Computed values

amorphous form of InGaZnO4, O atom (bonded to 1 In and 2 Ga; to 1 In, 2 Ga and 1 Zn without the defect; 3.97 Å from the defect) at interstitial H (charge -1; as a hydroxyl; nearest metals Ga at 2.2 Å, Zn at 2.4 Å, Ga at 2.4 Å, In at 2.9 Å and Ga at 3.0 Å) / DFT (r2SCAN) (remark: not checked against measurements; a learned potential made the glass; metals trap two of the electrons, and in HSE06 such forms are almost never as stable as charge +1; includes a lasting rearrangement of the glass; without the cell's charged background, about 0.2 eV higher per unit of positive charge; with the core hole its sign may differ) / initial-state ΔBE(O 1s) vs. the O mean in the defect-free film: -0.13 eV / ΔE_B(O 1s, initial state) with respect to the same site in the defect-free cell: -0.53 eV